Calculations on the recoil ejection of H from the surface of hydroxylated β-Ga2O3(010), with 5.8 terminal OH and 5.8 bridging OH per nm² (kick along the outward normal to the H atom, which has 1 H-O bond to the surface and is outermost, 1.37 nm² cell at 0 K, one trajectory after a recoil of 5.703 eV) with r2SCAN molecular dynamics yield a normal component of the H kinetic energy after 1.79 fs of 3.18 eV, a normal component of the H kinetic energy after 4.55 fs of 1.04 eV, a normal component of the H kinetic energy after 9.21 fs of 0.40 eV, a normal component of the H kinetic energy after 15.95 fs of 0.24 eV and a normal component of the H kinetic energy after 23.96 fs of 0.20 eV.